DFT results

When unstrained Mg3Sb2 (hexagonal, P-3m1) is measured, the band gap is 0.82 eV. r2SCAN gives anti-La2O3-type Mg3Sb2 (+2% strain applied along the [11-20] axis) a theoretical E_gap of 0.40 eV. PBE gives V3HfN4 (P4/mmm) a mean atomic volume of 9.7 Å³ per atom.